## Ag2ZnCd (I-4m2), on the lattice of Ag2ZnIn
r2SCAN results
bulk resistivity at room temperature: 7.2 micro-ohm cm

## FeB-type TiSi, -1% equibiaxial strain in (001)
r2SCAN results
bulk resistivity at room temperature: 19.8 micro-ohm cm
observed: unstrained TiSi (orthorhombic, Pnma): resistivity = 63 μΩ cm

## Ti-Ag compound Ti4Ag (I4/mmm)
PBEsol results
bulk resistivity at room temperature: 86.4 micro-ohm cm

## SrAu3 (R-3m)
PBEsol results
bulk resistivity at room temperature: 27.1 micro-ohm cm